hybrid DFT (HSE06) predicts that a Si dangling bond (backed by three C) with added Cl near the interface of nitrided SiO2 on the polar faces of 4H-SiC (d = 0.7 Å into 4H-SiC, interface 1, 4H-SiC (0001) (Si face)/nitrided SiO₂) (remark: one site in one model; the site was built around H, so may be tight; a lower structure may be missing; not checked against measurements) has a chlorine binding energy (positive when bound, relative to the free atom) for a charge-conserving reaction at q = 0 of 4.14 eV, an E_bind relative to an isolated Cl atom (Fermi energy at the 4H-SiC VBM, positive for exothermic binding) of 2.61 eV, an E_bind(Cl) (isolated-atom reference, exothermic positive, E_F at midgap of 4H-SiC) of 4.14 eV and an energy released on binding a free Cl atom with the Fermi level at the bottom of the 4H-SiC conduction band of 3.84 eV. HISS predicts that the Cl-decorated V_As near the interface between Al₂O₃ and cation-terminated In₀.₅Ga₀.₅As(001) (depth 2.0 Å in In₀.₅Ga₀.₅As from interface 1, upper cation-terminated In₀.₅Ga₀.₅As(001)/Al₂O₃ interface) (remark: one site in one model; not checked against measurements) has a chlorine binding energy (positive when bound, relative to the free atom) for a charge-conserving reaction at q = +2 of 4.76 eV.